(110) face of In0.5Ga0.5As with no adsorbed species, recoil ejection of Ga from the surface, Ga sitting 0.84 Å below the top atom, 3-fold coordinated to substrate As, kicked straight out along the normal, lateral cell area 1.46 nm², 0 K by DFT-r2SCAN (remark: on a coarse k-mesh that may miss the band edges) -> calculated band gap of the slab (before the kick) 1.65 eV
reconstructed F-terminated a-Al2O3 surface, recoil ejection of AlF2 from the surface, whole AlF2 group kicked away from the surface along its normal, ligands shared with neighbours included, 4 Al-O and 2 F-Al surface bonds, Al 2.99 Å below the topmost atom, 1.11 nm² slab cell at 0 K by DFT-r2SCAN (remark: a learned potential made the glass; on a coarse k-mesh that may miss the band edges) -> calculated band gap of the slab (before the kick) 4.74 eV
HF-treated Si(110) (starting termination of one H per top Si, uptake of 3.2 HF per nm²), recoil ejection of H from the surface, primary knock-on atom H, 0.03 Å deeper than the outermost atom, 1 H–Si bond to the slab, directed along the normal toward vacuum, 1.25 nm² cell, 0 K by DFT-r2SCAN (remark: on a coarse k-mesh that may miss the band edges) -> calculated band gap of the slab (before the kick) 2.14 eV
S-substituted monoclinic HfO2(-111) (5.3 S/nm² on O sites, starting from the bare surface), recoil ejection of HfS from the surface, HfS (bridging ligands included) kicked normal to and out of the surface, 3 Hf-O, 2 Hf-S and 1 S-Hf bonds to the surface, Hf lying 1.44 Å below the top atom, 1.31 nm² lateral cell, 0 K by DFT-r2SCAN (remark: on a coarse k-mesh that may miss the band edges) -> calculated band gap of the slab (before the kick) 2.66 eV
OH-bearing amorphous InGaZnO4, rearranged, recoil ejection of Ga from the surface, Ga sitting 1.74 Å below the top atom, 4-fold coordinated to substrate O, kicked straight out along the normal, lateral cell area 1.16 nm², 0 K by DFT-r2SCAN (remark: a learned potential made the glass; on a coarse k-mesh that may miss the band edges) -> calculated band gap of the slab (before the kick) 1.93 eV